Calculated properties

PBE+D3 predicts that ordered GaP0.5Sb0.5 (P3m1, No. 156) ((0001) plane strained biaxially by -2%) has a density of states within about 0.2 eV of the Fermi level of 0.061 states/eV per atom.
DFT-PBE predicts that LiPdGa2 (Fm-3m, No. 225) has a density of states within about 0.2 eV of the Fermi level of 0.266 states/eV per atom and a mean Fermi velocity of 10.01 10⁵ m/s.
DFT-r2SCAN gives TaMoRu2Co2 (Imm2) a density of states within about 0.2 eV of the Fermi level of 0.971 states/eV per atom, a spin polarisation near the Fermi level of -3.65 % and a largest spin moment on one atom of 1.550 μB.
DFT-PBEsol gives Nb2Al3Co3 (P-4m2, No. 115) a density of states within about 0.2 eV of the Fermi level of 1.099 states/eV per atom and a spin polarisation near the Fermi level of -8.35 %.